Computed values

formula & space group & system & theory & result \\
\hline
AlB4N5 & Imm2 & - & PET-OMat-S (machine-learned potential) & B_0 309 GPa \\
vanadium aluminium carbide MAX phase & - & -0.5% isotropic strain within the (11-20) plane & DFT-LDA & average volume per atom 11.4 Å^3/atom \\